First-principles data

Al(CH3)2Cl on Al-terminated Al3Ta(110) with 15.1 F atoms per nm² preadsorbed, A = 1.4 nm²
functional: rev-vdW-DF2
remark: the surface itself rearranges; the layer rearranges into a lower form than its reference; the layer has a lower arrangement that the search missed; the search may have missed a lower arrangement of the layer; may include a further rebuilding of the surface
smallest bond length between Cl of the adsorbate and Al of the surface: 2.21 Å
Al–C bond length in the adsorbate: 1.94 Å
Al–Cl bond length in the adsorbate: 2.44 Å

MoCl5(ads) on clean Al(111), non-dissociative adsorption, θ = 0.91 nm⁻²
functional: vdW-DF2
remark: the slab relaxes otherwise than in r2SCAN+rVV10
shortest Cl_ads–Al_surf bond distance: 2.29 Å